compound	case	functional	remark	¹⁷O NMR quadrupolar coupling parameter C_Q [MHz]
low-density non-crystalline InGaZnO<sub>4</sub> (mass density 5.53 g/cm³)	O atom (bonded to 1 In, 1 Ga and 1 Zn; 3.01 Å from the defect) at an O vacancy holding two H (charge 0; as two H on metals; the missing O was bonded to 1 In and 2 Ga; nearest metals Ga at 1.6 Å, In at 2.2 Å, Ga at 2.5 Å, Zn at 2.9 Å and Ga at 3.6 Å)	LAK on r2SCAN geometries	such values missed their lab check; a learned potential made the glass	4.52